Calculated properties

Ti_Zn substitutional defect at the 180° DW on (21-30) in wz-ZnO (kinked IDB*, kink spacing 2½ cells, migrating by kink motion, charge state +2, one defect per 89 Å² of wall) was studied in r²SCAN on r²SCAN+rVV10 geometries (remark: not checked against measurements), where its barrier for the same area of wall without the defect equals 0.486 eV.
Within rev-vdW-DF2, CH3N(CH3)CHCH(CH3)O on the Ni/Si-terminated (111) surface of NiSi (remark: this method missed its lab check) is found to have a formation energy (against CH4(g), H2O(g), NH3(g) and H2(g)) of 2.69 eV.
Within ωB97M-V//ωB97X-D3(BJ), gaseous Ge(iPr)Cl3 (name: trichloro(isopropyl)germane) is found to have a C 2p share of the orbital emptied by vertical ionization of 40 %, a Cl 3p share of the orbital emptied by vertical ionization of 38 %, a H 1s share of the orbital emptied by vertical ionization of 12 %, a Ge 4p share of the orbital emptied by vertical ionization of 5 % and a root-mean-square radius of the orbital emptied by vertical ionization of 2.3 Å.
Within r²SCAN, off-center C_Si in cubic ruthenium silicide RuSi in Pm-3m, no. 221 (remark: not checked against measurements) is found to have a formation energy relative to that of C's most stable site (extreme Ru-rich limit, where a native defect costs no energy) of 0.00 eV, a formation energy relative to that of C's most stable site (extreme Si-rich limit, where a native defect costs no energy) of 0.92 eV and a formation energy relative to that of C's most stable site (chemical potentials midway between their two extremes) of 0.19 eV.
Within RPBE on r²SCAN+rVV10 geometries, a shorted capacitor of tetragonal (P4mm) PbTiO3 (001) between V(001) electrodes (17 cation planes thick, ending in TiO2, bcc V strained to fit the film, abrupt single-domain model) (remark: the same calculation in r2SCAN+rVV10 missed its lab check; the electrode is strained by up to 7.9%; sensitive to the k-mesh; carriers spilled into the film in r2SCAN+rVV10, so barriers and fields reflect a pinned band edge, not the interface; includes any change in the interface's bonding) is found to have a change in the electron barrier on polarization switching (pointing away from the electrode minus toward it) of 0.30 eV.
Within r²SCAN+rVV10 with HSE06 band edges, interstitial Mo in In4AsP3 in P-43m (an ordered alloy, in the growth that favours it most, with chemical potentials relative to the elements of -0.74 eV for Mo) (remark: a lower state may be missing; an unsure finite-size correction; not checked against measurements) is found to have a formation energy with Fermi level at valence band top (charge +4) of 2.72 eV and a formation energy with Fermi level at valence band top (charge +3) of 2.80 eV.
Within optB88-vdW//rev-vdW-DF2, an adlayer of OH on Si-terminated HfSi(210) (axes b < c < a) (1.07 nm² cell) (remark: not checked against measurements; the surface itself rearranges; at best metastable in rev-vdW-DF2) is found to have a mean formation energy per adsorbate (13.1 per nm², against H2O(g) and H2(g)) of -1.03 eV and a mean formation energy per adsorbate (15.0 per nm², against H2O(g) and H2(g)) of -1.01 eV.
The reaction O-H* + Ru(EtCp)2 → O-Ru(EtCp)* + EtCpH (Ru(EtCp)2 = bis(ethylcyclopentadienyl)ruthenium) on hydroxylated monoclinic ZrO2 (-111) surface with a bridging OH density of 4.5 nm⁻² (1.33 nm² slab cell, gas phase at 10 Pa) was studied in transition-state theory on optB88-vdW//r²SCAN+rVV10 (remark: r2SCAN+rVV10 missed its lab check on sticking probabilities), where its Arrhenius activation energy of the reaction from the adsorbed state (250 °C) equals 1.61 eV, its log10 of the rate constant of the reaction from the adsorbed state in s⁻¹ (250 °C) equals -3.5, its log10 of the reverse rate constant in s⁻¹ (250 °C) equals 8.5 and its log10 of the reaction probability per collision (250 °C) equals -11.4.
The reaction N-HfCl3* + NH3 → N-HfCl2(NH2)* + HCl (co-reactant's ligand exchange; following N-H* + HfCl4 → N-HfCl3* + HCl; the grafted Hf is bonded to one N and three NH2 of the surface) on β-Si3N4(0001) with 6.0 NH2 and 6.0 NH per nm² (1.50 nm² cell) was studied in transition-state theory on r²SCAN+rVV10 (remark: this method missed its lab check on barriers; the products lie above the transition state), where its log10 of the rate constant of crossing the barrier in s⁻¹ (from the adsorbed state, 300 °C) equals -0.8 and its log10 of the rate constant of crossing the barrier in s⁻¹ (from the adsorbed state, 400 °C) equals 1.0.
Within RPBE, Ag at the (10-12)[1-210] symmetric tilt grain boundary in hcp Ru (one solute atom per 0.69 nm²) (remark: the same calculation in r2SCAN missed its lab check) is found to have a segregation energy from a substitutional site in bulk Ru (negative if bound) (most stable site) of -0.62 eV.
the Al(CH3CH(CH2)CH3)Br adsorbate on the Al3Sc(111) slab with a terminating layer of Al and Sc was studied in RPBE//rev-vdW-DF2 (remark: the same calculation in rev-vdW-DF2 missed its lab check), where its formation energy (against Al(s), HBr(g), CH4(g) and H2(g)) equals 1.51 eV.
the gas-phase dissociation AlMe3(NCMe) → AlMe2(NCMe) + CH3 (NCMe: acetonitrile) was studied in ωB97M-V//ωB97X-D3(BJ) (remark: not checked against measurements), where its bond dissociation energy at 0 K equals 3.20 eV.
t-Hf0.5Zr0.5O2:Ba (P42/nmc) with 3.12% Ba on the cation sublattice and 1.56% charge-compensating V_O on the O sublattice (lattice-matched to the polar phase's (001) plane under -1% biaxial strain, own minimum-energy orientation, cation disorder from a single Zr16Hf15BaO63 SQS) was studied in DFT-LDA (remark: not checked against measurements; the tetragonal cell is distorted, and is tetragonal only on average), where its shortest edge of the pseudocubic cell equals 4.949 Å, its middle edge of the pseudocubic cell equals 5.094 Å and its longest edge of the pseudocubic cell equals 5.165 Å.
The removal of one surface atom as Ir(g) on clean Ir(111) surface after uptake of 3.9 I atoms/nm² (0.76 nm² surface cell) was studied in r²SCAN+rVV10 (remark: not checked against measurements; an upper bound), where its removal energy (at the easiest site found, with any ligands taken from the surface) equals 8.70 eV.
Within transition-state theory on r²SCAN+rVV10, one NH3 molecule in hydrogenated amorphous silicon, with 10% H (modelled as H12Si108) (at one cell's bottleneck, in a ring of 17 Si atoms, centred 0.81 Å from the nearest atom of the undisturbed glass, closest contact H to H 1.64 Å) (remark: not checked against measurements; a learned potential made the glass; for the intact gas, which may also react with the glass; uncertain by an order of magnitude or more; a real film may be far more permeable) is found to have a log10 of the permeability in mol/(m s Pa) (that cell's, dilute gas, 200 °C) of -28.2 and a log10 of the permeability in mol/(m s Pa) (that cell's, dilute gas, 400 °C) of -24.5.
N on O's site in amorphous In-Ga-Zn oxide (In:Ga:Zn = 1:4:1) (at an O site originally bonded to Zn at 1.96 Å, Zn at 1.98 Å, Ga at 2.02 Å, In at 2.17 Å, Fermi level at the conduction band minimum, against ½N2 and ½O2) was studied in HISS (remark: a learned potential made the glass; not checked against measurements, and a related check on crystals missed; a single hole may be bound too weakly; one site in one model), where its formation energy (charge 0) equals 5.05 eV.
Tantalum on the boron site (Ta_B) in cubic BAs in F-43m, no. 216 (chemical potentials referenced to the elemental phases) was studied in HSE (remark: a hybrid suits this metal reservoir poorly; not checked against measurements), where its formation energy with Fermi level at valence band top (charge -2) equals 8.08 eV.
Within r²SCAN+rVV10, HF on an otherwise clean Re(0001) surface (molecular adsorbate, areal density 0.95 nm⁻²) is found to have a shortest bond from adsorbate F to surface Re of 2.52 Å and a largest change in F-H bond length on adsorption of 0.023 Å.
the gas-phase dissociative ionization e⁻ + ZrCl4(py) → ZrCl3(py) + Cl⁺ + 2 e⁻ (py: pyridine) was studied in ωB97M-V//ωB97X-D3(BJ) (remark: not checked against measurements), where its thermochemical threshold energy at 0 K equals 17.63 eV.
Within HSE06 on r²SCAN geometries, diamond-structure Si (Fd-3m) in which Bi replaces 1.56% of the atoms (N_Bi = 7.7×10²⁰ cm⁻³) (periodic dopants in charge state q = 0, undoped lattice parameters from r2SCAN, w/o SOC) (remark: this method missed its lab check) is found to have a theoretical change in the band gap (undoped host with as many electrons in jellium) of -0.024 eV, an optical effective mass (undoped host with as many electrons in jellium) of 0.351 m_e and a unscreened plasma energy (undoped host with as many electrons in jellium) of 1.75 eV.
Within one-shot HSE06 on r²SCAN+rVV10 orbitals and geometries, a freestanding HfO2 membrane with (110) faces and 6 cation layers, derived from the tetragonal P42/nmc polymorph (indexed with a = 3.6 Å, b = 3.6 Å, c = 5.2 Å, coverage of 1 H2O per 26 Å² on each surface) (remark: not checked against measurements; it may have no barrier to the lower form; sensitive to the arrangement of H; only metastable; the k-mesh can miss a band edge) is found to have an electron affinity (from the bulk band edge, face with the higher vacuum level) of 1.70 eV and an electron affinity (from the bulk band edge, face with the lower vacuum level) of 1.67 eV.
Within r²SCAN-D4//ωB97X-D3(BJ), the gas-phase dissociative ionization e⁻ + SiMe2F2 → SiMe2F + F⁺ + 2 e⁻ (remark: not checked against measurements) is found to have a thermochemical threshold energy at 0 K of 24.38 eV.
Within B2GP-PLYP-D3(BJ)//ωB97X-D3(BJ), the gas-phase ion-pair formation e⁻ + Hf(NMe2)2(OEt) → Hf(NMe2)2⁺ + OEt⁻ + e⁻ (remark: not checked against measurements) is found to have a thermochemical threshold energy at 0 K of 9.11 eV.
An O atom (bonded to 3 In and 1 Zn; 3.84 Å from the defect) at an O vacancy (charge 0; the missing O was bonded to 1 In, 1 Ga and 1 Zn; nearest metals Zn at 1.7 Å, In at 1.7 Å, Ga at 2.8 Å, In at 3.1 Å and Ga at 3.3 Å) in low-density amorphous InGaZnO4 (5.24 g/cm³) was studied in r²SCAN (remark: such values missed their lab check; a learned potential made the glass), where its quadrupole coupling C_Q of ¹⁷O equals 2.26 MHz and its field-gradient asymmetry η equals 0.56.
Within HSE, an O vacancy in a stack of monoclinic HfO2(010) sandwiched between TiN(001) electrodes (distance to the outermost electrode plane 4.4 Å, interface 1, in HfO2 (monoclinic), coordination 4 Hf, sheet density 9.4×10¹³ cm⁻²) (remark: one site in one model; another form of the defect shifts it differently; only its sign was checked against measurements) is found to have a shift of the electron barrier (positive if the effective work function rises) of 0.10 eV.
bond scission in adsorbed TiCl2 yielding TiCl* + Cl* on the Si/Ti-terminated (131) plane of the C54 polymorph of TiSi2 (Miller indices for a < b < c) was studied in r²SCAN+rVV10//rev-vdW-DF2 (remark: this method puts whole depositions too far uphill), where its reaction energy (each species adsorbed separately) equals 0.92 eV.
Within r²SCAN+rVV10, N,N'-diisopropylformamidine adsorbed on bare Cu(111) (molecular adsorbate, areal density 0.67 nm⁻²) is found to have a net Bader charge on the adsorbate of 0.04 e and a work function change on adsorption of -1.15 eV.
H3O⁺-assisted hydrolysis of SiF3–CH3 (a cluster mimicking low-k organosilica) at the Si–C bond in water (2 additional explicit H₂O, etchant at 1 mol L⁻¹, associative reaction path) was studied in r²SCAN-D4/SMD//B3LYP-D4 (remark: this method missed its lab check; probably too high, as the hydronium must stay beside the bond), where its Gibbs energy barrier at 25 °C (largest rise from the reactants or any minimum reached first) equals 167.8 kJ/mol and its log10 of the Eyring rate per bond in s⁻¹ (25 °C, 1 mol/L of etchant) equals -16.6.
Within r²SCAN+rVV10, Mo(CO)6 adsorbed on a full inhibitor layer of (dimethylamino)trimethylsilane (bound by SiMe3(NMe2) + H* → SiC3H9* + C2H7N; 2.7 per nm²) on amorphous Al2O3 with 7.2 OH per 100 Å² of surface (1.11 nm² supercell) (remark: one patch of a glass that a learned potential made; the slab has a lower form) is found to have a shortest distance from the molecule's O to the surface's H of 2.19 Å, a height of the precursor's Mo above the undisturbed layer's top heavy atom of 1.5 Å and a net Bader charge of the adsorbed molecule of -0.03 e.
Within rev-vdW-DF2 on r²SCAN+rVV10 geometries, one N2 molecule in amorphous-phase Si4O5N2 (most stable location in one simulation box, center-to-nearest-atom distance in undisturbed glass: 3.06 Å, shortest contact: N···O 2.93 Å) (remark: not checked against measurements; a learned potential made the glass) is found to have a solution energy (from the free gas, negative if bound) of -0.24 eV.
Within detailed balance with unit sticking on optB88-vdW//rev-vdW-DF2, Al(CH2CHCH2)(C2H5)2 adsorbed on Al/Rh-terminated RhAl(110) (remark: the same calculation in rev-vdW-DF2 missed its lab check on binding energies) is found to have a log10 of the desorption rate constant in s⁻¹ (200 °C) of -3.7, a log10 of the desorption rate constant in s⁻¹ (300 °C) of 0.4 and a log10 of the desorption rate constant in s⁻¹ (400 °C) of 3.2.
Within rev-vdW-DF2, *CHCHCO → *CCHCO + *H over Rh(111) (remark: not checked against measurements) is found to have a reaction energy (each species adsorbed separately) of -0.05 eV.